DFT results

At the r2SCAN+SOC level, KCdSb (P4/nmm) (-0.75% uniaxial strain along [110]) shows a total energy per atom referenced to zero strain of 0.218 meV per atom and a uniaxial stress σ (positive in tension) of -0.294 GPa.
According to PET-OMat-S (machine-learned potential), monoclinic NiAuSn6Bi2 (C2) (-2.25% biaxial strain in (010), no Poisson relaxation) has a total energy per atom referenced to zero strain of 11.34 meV per atom and a mean biaxial stress (tension positive) of -3.324 GPa.
At the DFT-PBE level, trigonal InGa2Al3N6 (P3m1) (ε_biax = -0.8% in the (10-10) plane) shows a total energy per atom referenced to zero strain of 1.683 meV per atom and a mean biaxial stress (tension positive) of -2.885 GPa.
According to PET-OMat-S (machine-learned potential), Ga5P3As2 (R3m) (-4.5% uniaxial strain along [1-100]) has a total energy per atom referenced to zero strain of 16.12 meV per atom and a uniaxial stress σ (positive in tension) of -5.182 GPa.
According to Tersoff (force field), cubic zinc monoxide (F-43m) (+2% biaxial strain in (111), no Poisson relaxation) has a total energy per atom referenced to zero strain of 9.289 meV per atom and a mean biaxial stress (tension positive) of 6.064 GPa.
According to GFN1-xTB (tight binding), monoclinic In2Ga3AlN6 (Cm) (ε_biax = +1.2% in the (100) plane) has a total energy per atom referenced to zero strain of 1.770 meV per atom and a mean biaxial stress (tension positive) of 1.663 GPa.
At the SevenNet-0 (machine-learned potential) level, monoclinic In2AlGaO6 (Cm) (ε_biax = -3% in the (100) plane) shows a total energy per atom referenced to zero strain of 16.71 meV per atom and a mean biaxial stress (tension positive) of -7.273 GPa.
According to SevenNet-0 (machine-learned potential), orthorhombic In2AlN3 (Cmc2_1) (ε_biax = +2% in the (001) plane) has a total energy per atom referenced to zero strain of 9.406 meV per atom and a mean biaxial stress (tension positive) of 5.190 GPa.